DFT results

At the HSEsol+SOC level, HfZrSnS6 (Cm) (remark: doubtful: it includes the strain energy of another functional's geometry) shows an energy of mixing from Hf2SnS6 and Zr2SnS6 in the C2/m structure of 0.198 meV/atom.